Calculated properties

lone Re atom on a free-standing 1H-MoS2 sheet, one layer thick, with Nb substituting for one Mo, at its adsorption site by r²SCAN+rVV10 → Bader charge of Re 0.70 e, Hirshfeld atomic spin moment, Re 2.67 μB, M_tot 4 μB, shortest rhenium–sulfur distance 2.26 Å, shortest rhenium–niobium distance 2.85 Å
gaseous Ta(NH2)3, name: triamidotantalum by binary-encounter-Bethe (BEB) theory on G0W0 levels//ωB97X-D3(BJ) (remark: not checked against measurements) → total electron-impact ionization cross section at 50 eV 15.6 Å², total electron-impact ionization cross section at 70 eV 15.9 Å², total electron-impact ionization cross section at 100 eV 15.1 Å², total electron-impact ionization cross section at 200 eV 11.8 Å², total electron-impact ionization cross section at 500 eV 6.83 Å², total electron-impact ionization cross section at 1000 eV 4.12 Å²